Computed values

monoclinic AlCo8Ta3 in No. 12 was studied in DFT-PBE, where its volume per atom equals 12.3 A^3/atom.
Within DFT-r2SCAN, tetragonal Ba2O6TiZr in No. 123 (under uniaxial strain of +2% in the [001] direction) is found to have a volume per atom of 14.0 A^3/atom.